Calculations on CCl2Se4 [Pna21] with HSE06+D3 yield a density of 3.484 g/cm³, a mean distance to the nearest neighbour of 2.067 Å, a lattice constant a of 20.79 Å, a lattice constant b of 4.398 Å, a lattice constant c of 8.313 Å and a mean distance from the Cl site to its first shell of neighbours of 2.388 Å. With PET-OMAD-S (machine-learned potential), we obtain for CaPdSn<sub>6</sub> intermetallic [P4/mmm] a volume of 27 Å³/atom.